Calculated properties

Calculations on MnFe3 (Pm-3n, #223) with MEAM (force field) (remark: doubtful: the cell and its end members may not have kept one structure) yield a mixing energy relative to Mn and Fe in the Pm-3n structure of -35.07 meV per atom.